- V3Co2Ga2 [R-3m, No. 166]: r2SCAN electron occupation of the 3d subshell per vanadium atom 4.0, EF-referenced center of mass of the occupied V 3d partial DOS -1.61 eV, electron occupation of the 3d subshell per cobalt atom 7.9, EF-referenced center of mass of the occupied Co 3d partial DOS -2.18 eV, electron occupation of the 4s subshell per gallium atom 1.2, EF-referenced center of mass of the occupied Ga 4s partial DOS -7.54 eV
- C14H20Br3IN2 [C2/c, No. 15]: r2SCAN+rVV10 electron occupation of the 2p subshell per carbon atom 2.8, band center ε_2p − E_VBM of occupied C states -5.05 eV, electron occupation of the 1s subshell per hydrogen atom 0.6, band center ε_1s − E_VBM of occupied H states -5.45 eV, electron occupation of the 2p subshell per nitrogen atom 3.5, band center ε_2p − E_VBM of occupied N states -7.08 eV
- Ta3Ga2N [P4_132, No. 213]: r2SCAN electron occupation of the 5d subshell per tantalum atom 3.9, EF-referenced center of mass of the occupied Ta 5d partial DOS -3.25 eV, electron occupation of the 4s subshell per gallium atom 0.9, EF-referenced center of mass of the occupied Ga 4s partial DOS -8.33 eV, electron occupation of the 4p subshell per gallium atom 2.3, EF-referenced center of mass of the occupied Ga 4p partial DOS -4.46 eV
- Ba2IrAgZn6 [Fm-3m, No. 225]: r2SCAN electron occupation of the 3d subshell per zinc atom 10, EF-referenced center of mass of the occupied Zn 3d partial DOS -7.47 eV
- HfRuGa [P-62m]: r2SCAN electron occupation of the 4p subshell per gallium atom 2.2, EF-referenced center of mass of the occupied Ga 4p partial DOS -3.05 eV
- MgRh4Zn8 [I4/mmm, No. 139]: r2SCAN electron occupation of the 4d subshell per rhodium atom 8.8, EF-referenced center of mass of the occupied Rh 4d partial DOS -2.45 eV, electron occupation of the 3d subshell per zinc atom 10, EF-referenced center of mass of the occupied Zn 3d partial DOS -7.35 eV
- olivine-type Mg2GeSe4: r2SCAN electron occupation of the 4s subshell per germanium atom 1.3, band center ε_4s − E_VBM of occupied Ge states -9.35 eV, electron occupation of the 4p subshell per germanium atom 2.2, electron occupation of the 4p subshell per selenium atom 4.9, band center ε_4p − E_VBM of occupied Se states -1.99 eV
- Cr2Pd8As [Immm, No. 71]: r2SCAN electron occupation of the 4p subshell per arsenic atom 3.3, EF-referenced center of mass of the occupied As 4p partial DOS -5.14 eV
- sulvanite-type copper tantalum telluride: r2SCAN+rVV10 electron occupation of the 3d subshell per copper atom 9.8, band center ε_3d − E_VBM of occupied Cu states -2.56 eV, electron occupation of the 5d subshell per tantalum atom 4.1, band center ε_5d − E_VBM of occupied Ta states -2.65 eV, electron occupation of the 5s subshell per tellurium atom 1.8, band center ε_5s − E_VBM of occupied Te states -11.36 eV
- NbCo5Ga4 [P4/mmm]: r2SCAN electron occupation of the 4d subshell per niobium atom 4.3, EF-referenced center of mass of the occupied Nb 4d partial DOS -2.57 eV, electron occupation of the 3d subshell per cobalt atom 7.9, EF-referenced center of mass of the occupied Co 3d partial DOS -2.03 eV, electron occupation of the 4s subshell per gallium atom 1.1, EF-referenced center of mass of the occupied Ga 4s partial DOS -7.70 eV
- La8Ir5Pd [I-4, No. 82]: r2SCAN electron occupation of the 4d subshell per palladium atom 9.3, EF-referenced center of mass of the occupied Pd 4d partial DOS -3.30 eV
- Li6GeI8 [Fm-3m, No. 225]: r2SCAN+rVV10 electron occupation of the 4s subshell per germanium atom 2.0, band center ε_4s − E_VBM of occupied Ge states -6.31 eV, electron occupation of the 4p subshell per germanium atom 1.9, electron occupation of the 5p subshell per iodine atom 5.5, band center ε_5p − E_VBM of occupied I states -2.01 eV
- La4SnAs2 [I-42d]: r2SCAN+rVV10 electron occupation of the 5p subshell per tin atom 2.9, EF-referenced center of mass of the occupied Sn 5p partial DOS -1.58 eV, electron occupation of the 4s subshell per arsenic atom 1.5, EF-referenced center of mass of the occupied As 4s partial DOS -10.58 eV, electron occupation of the 4p subshell per arsenic atom 3.7, EF-referenced center of mass of the occupied As 4p partial DOS -2.74 eV
- Rb2Sr2(CO3)3 [I2_13, No. 199]: r2SCAN electron occupation of the 4p subshell per rubidium atom 6.0, band center ε_4p − E_VBM of occupied Rb states -9.50 eV, electron occupation of the 2p subshell per carbon atom 1.4, band center ε_2p − E_VBM of occupied C states -5.56 eV, electron occupation of the 2p subshell per oxygen atom 4.9, band center ε_2p − E_VBM of occupied O states -2.74 eV
- LiInAlBr5 [C2/c]: r2SCAN+rVV10 electron occupation of the 5s subshell per indium atom 1.9, band center ε_5s − E_VBM of occupied In states -1.99 eV, electron occupation of the 5p subshell per indium atom 0.8, electron occupation of the 3p subshell per aluminum atom 1.5, electron occupation of the 4p subshell per bromine atom 5.4, band center ε_4p − E_VBM of occupied Br states -2.40 eV
- Zr2Pd2GaBi [I-42d, No. 122]: r2SCAN electron occupation of the 4d subshell per zirconium atom 2.9, band center ε_4d − E_VBM of occupied Zr states -2.07 eV, electron occupation of the 4d subshell per palladium atom 9.1, band center ε_4d − E_VBM of occupied Pd states -3.90 eV, electron occupation of the 4s subshell per gallium atom 1.2, band center ε_4s − E_VBM of occupied Ga states -6.13 eV
- La2Pt4AgP3 [P-4m2, No. 115]: r2SCAN electron occupation of the 4d subshell per silver atom 9.8, EF-referenced center of mass of the occupied Ag 4d partial DOS -5.20 eV, electron occupation of the 3p subshell per phosphorus atom 3.6, EF-referenced center of mass of the occupied P 3p partial DOS -4.65 eV
- CaCrAs2 [R-3m]: r2SCAN electron occupation of the 3d subshell per chromium atom 4.9, EF-referenced center of mass of the occupied Cr 3d partial DOS -1.74 eV, electron occupation of the 4s subshell per arsenic atom 1.7, EF-referenced center of mass of the occupied As 4s partial DOS -10.32 eV, electron occupation of the 4p subshell per arsenic atom 4.1, EF-referenced center of mass of the occupied As 4p partial DOS -2.24 eV
- HfTiCAs [P-6m2, No. 187]: r2SCAN electron occupation of the 5d subshell per hafnium atom 3.0, electron occupation of the 3d subshell per titanium atom 2.8, EF-referenced center of mass of the occupied Ti 3d partial DOS -2.48 eV, electron occupation of the 2p subshell per carbon atom 3.4, EF-referenced center of mass of the occupied C 2p partial DOS -3.33 eV, electron occupation of the 4s subshell per arsenic atom 1.5
- bismuth diselenide [C2/m, No. 12]: r2SCAN+rVV10 electron occupation of the 6s subshell per bismuth atom 1.9, band center ε_6s − E_VBM of occupied Bi states -10.56 eV, electron occupation of the 6p subshell per bismuth atom 2.3, electron occupation of the 4p subshell per selenium atom 4.4, band center ε_4p − E_VBM of occupied Se states -2.70 eV
- KLa2NbO6 [C2/m, No. 12]: r2SCAN electron occupation of the 4d subshell per niobium atom 2.6, band center ε_4d − E_VBM of occupied Nb states -3.11 eV, electron occupation of the 2p subshell per oxygen atom 4.8, band center ε_2p − E_VBM of occupied O states -1.59 eV
- AgCoIrF6 [P-31c, No. 163]: r2SCAN+U electron occupation of the 4d subshell per silver atom 9.9, band center ε_4d − E_VBM of occupied Ag states -1.38 eV, electron occupation of the 3d subshell per cobalt atom 7.1, band center ε_3d − E_VBM of occupied Co states -3.42 eV, electron occupation of the 5d subshell per iridium atom 7.0, band center ε_5d − E_VBM of occupied Ir states -1.81 eV
- Rh2VIn [I4/mmm, No. 139]: r2SCAN electron occupation of the 4d subshell per rhodium atom 8.4, EF-referenced center of mass of the occupied Rh 4d partial DOS -2.75 eV, electron occupation of the 3d subshell per vanadium atom 3.7, EF-referenced center of mass of the occupied V 3d partial DOS -2.03 eV, electron occupation of the 5s subshell per indium atom 1.1, EF-referenced center of mass of the occupied In 5s partial DOS -6.70 eV
- Rh4PdPt5 [P4/mmm]: r2SCAN electron occupation of the 4d subshell per rhodium atom 8.2, EF-referenced center of mass of the occupied Rh 4d partial DOS -2.86 eV, electron occupation of the 4d subshell per palladium atom 9.2, EF-referenced center of mass of the occupied Pd 4d partial DOS -2.78 eV, electron occupation of the 5d subshell per platinum atom 8.9, EF-referenced center of mass of the occupied Pt 5d partial DOS -3.68 eV
- Mg3CrHf2N6 [C2/m, No. 12]: r2SCAN electron occupation of the 3d subshell per chromium atom 4.3, EF-referenced center of mass of the occupied Cr 3d partial DOS -2.45 eV, electron occupation of the 5d subshell per hafnium atom 2.1, EF-referenced center of mass of the occupied Hf 5d partial DOS -3.61 eV, electron occupation of the 2p subshell per nitrogen atom 4.5, EF-referenced center of mass of the occupied N 2p partial DOS -2.81 eV
- PuNi4 [C2/m, No. 12]: r2SCAN electron occupation of the 6d subshell per plutonium atom 3.1, EF-referenced center of mass of the occupied Pu 6d partial DOS -3.19 eV, electron occupation of the 5f subshell per plutonium atom 5.2, EF-referenced center of mass of the occupied Pu 5f partial DOS -1.52 eV, electron occupation of the 3d subshell per nickel atom 8.8, EF-referenced center of mass of the occupied Ni 3d partial DOS -2.06 eV
- Pd2Ag3Au4 [C2/m, No. 12]: r2SCAN electron occupation of the 4d subshell per palladium atom 9.5, EF-referenced center of mass of the occupied Pd 4d partial DOS -2.12 eV, electron occupation of the 4d subshell per silver atom 9.9, EF-referenced center of mass of the occupied Ag 4d partial DOS -4.47 eV, electron occupation of the 5d subshell per gold atom 9.8, EF-referenced center of mass of the occupied Au 5d partial DOS -4.18 eV
- Sr2WO5 [Pnma]: r2SCAN electron occupation of the 5d subshell per tungsten atom 3.1, band center ε_5d − E_VBM of occupied W states -4.13 eV, electron occupation of the 2p subshell per oxygen atom 5.0, band center ε_2p − E_VBM of occupied O states -2.09 eV
- Na2CdSi2O6 [Pmn2_1, No. 31]: r2SCAN electron occupation of the 4d subshell per cadmium atom 9.9, band center ε_4d − E_VBM of occupied Cd states -6.05 eV, electron occupation of the 3p subshell per silicon atom 0.9, band center ε_3p − E_VBM of occupied Si states -4.30 eV, electron occupation of the 2p subshell per oxygen atom 5.2, band center ε_2p − E_VBM of occupied O states -2.45 eV
- NaTlNpCl6 [P-31c, No. 163]: r2SCAN+U electron occupation of the 3p subshell per chlorine atom 5.4, band center ε_3p − E_VBM of occupied Cl states -1.68 eV
- BiMgCoO5 [P2_1/c, No. 14]: r2SCAN+U electron occupation of the 6s subshell per bismuth atom 1.0, band center ε_6s − E_VBM of occupied Bi states -9.11 eV, electron occupation of the 6p subshell per bismuth atom 1.1, band center ε_6p − E_VBM of occupied Bi states -4.18 eV, electron occupation of the 3d subshell per cobalt atom 6.8, band center ε_3d − E_VBM of occupied Co states -4.39 eV
- ScTi2Zn9 [R-3m, No. 166]: r2SCAN electron occupation of the 3d subshell per scandium atom 2.2, EF-referenced center of mass of the occupied Sc 3d partial DOS -1.69 eV, electron occupation of the 3d subshell per titanium atom 3.2, EF-referenced center of mass of the occupied Ti 3d partial DOS -1.29 eV, electron occupation of the 3d subshell per zinc atom 10, EF-referenced center of mass of the occupied Zn 3d partial DOS -7.70 eV